DFT results

Be3ZnCd2S4Se2 (P1) by DFT (PBEsol) -> formation energy -0.8 eV/atom
Rb$_{2}$NbSeCl$_{5}$ (I4mm, No. 107) by DFT (PBEsol) -> volume 28 Å³/atom
SrZnO$_{2}$ (R$\bar{3}$m, No. 166), (10$\bar{1}$0) biaxial strain, ε = +2% by r2SCAN meta-GGA -> lattice constant a 3.772 Å, lattice constant c 18.24 Å, density 4.022 g/cm³, mean distance to the nearest neighbour 1.947 Å, shortest distance from Sr to its first shell of neighbours 2.531 Å, longest distance from Sr to its first shell of neighbours 2.558 Å
KIrTe2 (P-3m1) by PET-OMAD-S (machine-learned potential) -> shear modulus (Hill average) 26.81 GPa, Young's modulus (Hill average) 67.96 GPa, elastic constant C11 107.3 GPa, elastic constant C12 38.62 GPa, elastic constant C13 27.44 GPa, elastic constant C33 59.36 GPa
CsGaSbH (P3m1) by DFT (PBEsol) -> mean electron effective mass 0.06 m_e
KNa2P (Fm-3m) by HSE06 hybrid DFT -> bulk modulus 27 GPa
Mo$_{5}$W (C2/m, No. 12) by r2SCAN meta-GGA -> density of states within about 0.2 eV of the Fermi level 0.533 states/eV per atom
Al4GaInPd4 (C2/m, no. 12) by r²SCAN+rVV10 -> volume 17 Å³/atom
YAgSe2 (P-421m) by WC -> mean electron effective mass 0.29 m_e
SrSiO$_{3}$ (Pm$\bar{3}$m, No. 221), at 5 GPa by SG4 -> static dielectric constant 17; vs expt.: SrSiO3 (C2/c) at ambient pressure: static permittivity 7 (approximate value)
Na$_{2}$PbCdCl$_{6}$ (R3, No. 146), uniaxial ε_[1$\bar{1}$00] = +1.5%, ε$_{⊥}$ = 0 by OFR2 -> calculated smallest direct gap 3.786 eV
Ta$_{3}$NbRh$_{4}$In$_{2}$ (Amm2, No. 38), (010) biaxial strain, ε = +1.6% by r²SCAN+rVV10 -> density of states within about 0.2 eV of the Fermi level 0.684 states/eV per atom